Calculated properties

gaseous Zr(OtBu)2 (name: bis(tert-butoxo)zirconium) was studied in B2GP-PLYP-D3(BJ)//ωB97X-D3(BJ) (remark: not checked against measurements; spin-contaminated), where its VEA equals 0.18 eV.
Within B2GP-PLYP-D3(BJ)//ωB97X-D3(BJ), gaseous RuO2(OH)2 (name: dihydroxodioxoruthenium) (remark: not checked against measurements) is found to have a VEA of 1.49 eV, an EA_adiab of 2.18 eV and a vertical detachment energy (VDE) of the anion of 2.08 eV.
gaseous FeBr2(CO) (name: dibromo(carbonyl)iron) was studied in B2GP-PLYP-D3(BJ)//ωB97X-D3(BJ) (remark: not checked against measurements; the double hybrid and the other functionals disagree; spin-contaminated; an electronic state is unsure), where its VEA equals 1.18 eV.
Within B2GP-PLYP-D3(BJ)//ωB97X-D3(BJ), gaseous Co(CO)2(NO)(PH3) (name: dicarbonyl(nitrosyl)(phosphine)cobalt) (remark: not checked against measurements; the double hybrid and the other functionals disagree; spin-contaminated) is found to have a VEA of -0.41 eV.